amorphous InGaZnO4 cooled from the melt at 270 K/ps, In atom (with a share of the trapped electrons; neighbours O at 2.22, 2.32 and 2.34 Å; nearest metal Zn at 2.77 Å; 4.44 Å from the defect) at interstitial H (charge -1; as a hydroxyl; nearest metals Ga at 2.4 Å, In at 2.5 Å, Zn at 2.5 Å, In at 2.8 Å and In at 2.8 Å) by r2SCAN meta-GGA (remark: not checked against measurements; a learned potential made the glass; metals trap two of the electrons, and in HSE06 such forms are almost never as stable as charge +1; includes a lasting rearrangement of the glass; without the cell's charged background, about 0.2 eV higher per unit of positive charge; with the core hole its sign may differ) => initial-state In 1s binding-energy shift (relative to its element's mean in the defect-free film) 0.33 eV, initial-state In 1s binding-energy shift (relative to the same atom without the defect) 0.04 eV
non-crystalline In2O3, In atom (neighbours O at 2.08, 2.09, 2.12, 2.20 and 2.46 Å; nearest metal In at 3.26 Å; 3.09 Å from the defect) at interstitial H (charge +1; as a hydroxyl; nearest metals In at 2.9 Å, In at 2.9 Å, In at 2.9 Å, In at 3.1 Å and In at 3.1 Å) by r2SCAN meta-GGA (remark: not checked against measurements; a learned potential made the glass; without the cell's charged background, about 0.2 eV higher per unit of positive charge; with the core hole its sign may differ) => initial-state In 1s binding-energy shift (relative to its element's mean in the defect-free film) 0.34 eV, initial-state In 1s binding-energy shift (relative to the same atom without the defect) 0.21 eV